Fe5Pt4 [I4/mmm]
functional: r2SCAN
remark: metallic, and in good metals electrons carry most of the heat
bulk-to-shear modulus ratio: 3.23
longitudinal sound velocity: 4.54 km s⁻¹
transverse elastic wave velocity vt: 2.13 km s⁻¹
average sound velocity: 2.39 km s⁻¹
T_Debye: 297 K
minimum phonon thermal conductivity: 0.85 W m⁻¹ K⁻¹

Zn6InGa8 [R-3]
functional: r2SCAN
4s-projected electron count per Ga site in the occupied bands: 1.3
EF-referenced center of mass of the occupied Ga 4s partial DOS: -6.08 eV
4p-projected electron count per Ga site in the occupied bands: 2.4
EF-referenced center of mass of the occupied Ga 4p partial DOS: -4.04 eV